First-principles data

HSE run on InAl3P4 (P-43m), interstitial N, an ordered alloy finished: distance from the N atom to its nearest neighbour, P (charge +1) = 1.75 Å, distance from the N atom to its nearest neighbour, P (charge 0) = 1.66 Å, distance from the N atom to its nearest neighbour, P (charge -1) = 1.72 Å
PBE0-D3(BJ)//ωB97X-D3(BJ) run on gas-phase abstraction Ir(Me-amd)(CO)₂ + H → Ir(CH₃NC(CH₃)NCH₂)(CO)₂ + H₂, Me-amd: N,N'-dimethylacetamidinate (remark: the same calculation in ωB97M-V missed its lab check on activation energies) finished: activation enthalpy at 298 K (from separated reactants, doublet path) = -2.0 kJ/mol